{"compound": "BaSrZnAl", "space_group": "R3m", "method": "GGA-PBEsol", "B_0 [GPa]": 17}
{"compound": "Rb2LaBiTe4", "space_group": "P2/m", "method": "GGA-PBEsol", "B_0 [GPa]": 27}
{"compound": "InAl2As2Bi", "space_group": "Pm", "method": "DFT-LDA", "B_0 [GPa]": 57}
{"compound": "Ca2HgI4", "space_group": "R-3m", "method": "rVV10", "B_0 [GPa]": 14}
{"compound": "La2P", "space_group": "I41/amd", "method": "HSE06 hybrid DFT", "B_0 [GPa]": 44}
{"compound": "Ca2AuZn2", "space_group": "Immm", "method": "GGA-PBEsol", "B_0 [GPa]": 54}
{"compound": "Sc2Ru3Ir", "space_group": "R-3m", "method": "GGA-PBEsol", "B_0 [GPa]": 216}
{"compound": "Sr3Y4O9", "space_group": "R3", "method": "SevenNet-0 (machine-learned potential)", "B_0 [GPa]": 106}